Calculated properties

## Tl3Cl2I [P-6m2, no. 187], neutral I vacancy defect (v_I), cell size N_atoms = 24
GGA-PBE results
remark: doubtful
net spin magnetisation per cell: 0.111 Bohr magnetons
largest local magnetic moment (spin contribution): 0.004 Bohr magnetons

## In2GaAlAs3P [Cm], (010) surface, 6.2 Å film
PET-MAD-S 1.6 (machine-learned potential) results
γ_surf: 0.7 J m⁻²

## ReRbN2F2 [C2/c, no. 15]
revTPSS results
remark: doubtful
effective mass of electrons: 0.43 m_e

## theta-Al2O3(100) slab [C2/m, no. 12], 5.7-Å-thick slab
GGA-PBE results
valence band maximum below the vacuum level: 7.0 eV